First-principles data

orthorhombic BaCrPu2N4 [#63]
functional: HSE06 hybrid DFT
calculated bandgap energy: 0.00 eV

monoclinic La2Al2Ge2C [#12]
functional: HSE06 hybrid DFT
calculated bandgap energy: 0.00 eV

AgSnIrS3 [Cmcm]
functional: HSE06 hybrid DFT
calculated bandgap energy: 0.41 eV

monoclinic ordered GeSe0.5S1.5 [#8]
functional: GW (G0W0 from r2SCAN)
calculated bandgap energy: 3.40 eV

trigonal NaMnCrF6 [#150]
functional: r2SCAN+U
calculated bandgap energy: 3.51 eV

cubic Sr2LuFeO6 [#225]
functional: HSE06 hybrid DFT
calculated bandgap energy: 2.53 eV

monoclinic BaLaBiFeO6 [#8]
functional: HSE06 hybrid DFT
calculated bandgap energy: 0.00 eV

monoclinic CsTiGeI6 [#5]
functional: HSE06 hybrid DFT
calculated bandgap energy: 1.95 eV

triclinic C28H24Cd2N6O12 [#2]
functional: r2SCAN+rVV10
calculated bandgap energy: 3.03 eV

rhombohedral Rb2LiAl3H12 [#166]
functional: HSE06 hybrid DFT
calculated bandgap energy: 4.19 eV

tetragonal Hf2Nb2Rh [#139]
functional: r2SCAN meta-GGA
calculated bandgap energy: 0.00 eV

rhombohedral Pd4Cu2Ag [#166]
functional: r2SCAN meta-GGA
calculated bandgap energy: 0.00 eV

C8H17NO2 [P21]
functional: HSE06 hybrid DFT
calculated bandgap energy: 6.72 eV

tetragonal Ta2Co2InSb [#122]
functional: r2SCAN meta-GGA
calculated bandgap energy: 1.00 eV

olivine-type Ca2SiSe4
functional: HSE06 hybrid DFT
calculated bandgap energy: 3.46 eV

CaAg2O4 [Pbcm]
functional: HSE06 hybrid DFT
calculated bandgap energy: 2.21 eV

Fe3O4 [P2/m]
functional: HSE06 hybrid DFT
calculated bandgap energy: 0.89 eV

monoclinic Na4BaO3 [#9]
functional: HSE06 hybrid DFT
calculated bandgap energy: 3.00 eV

triclinic Bi2N2Se3 [#2]
functional: HSE06 hybrid DFT
calculated bandgap energy: 1.26 eV

orthorhombic Ce3CuS6 [#36]
functional: r2SCAN meta-GGA
calculated bandgap energy: 0.17 eV

monoclinic LiCo(SO4)(OH) [#14]
functional: r2SCAN+U
calculated bandgap energy: 3.58 eV

ScMnGa [Imma]
functional: r2SCAN meta-GGA
calculated bandgap energy: 0.00 eV

C13H13N5O6 [P-1]
functional: HSE06 hybrid DFT
calculated bandgap energy: 3.07 eV

tetragonal HfMn2Pt9 [#123]
functional: r2SCAN meta-GGA
calculated bandgap energy: 0.00 eV

tetragonal CoNiAs [#129]
functional: HSE06 hybrid DFT
calculated bandgap energy: 0.00 eV

orthorhombic NiZrSnSe3 [#63]
functional: r2SCAN+rVV10
calculated bandgap energy: 0.00 eV

Mn3N2 [R-3c]
functional: r2SCAN meta-GGA
calculated bandgap energy: 0.00 eV

orthorhombic BaPdScSe3 [#62]
functional: HSE06 hybrid DFT
calculated bandgap energy: 0.00 eV

C22H18Cr2HgO10 [P-1]
functional: HSE06 hybrid DFT
calculated bandgap energy: 3.39 eV

Be2C [Fm-3m]
functional: GW (G0W0 from r2SCAN)
calculated bandgap energy: 2.22 eV

monoclinic Cs2Nb3O5Cl7 [#15]
functional: HSE06 hybrid DFT
calculated bandgap energy: 3.71 eV

monoclinic La2RhAgIn [#11]
functional: r2SCAN meta-GGA
calculated bandgap energy: 0.00 eV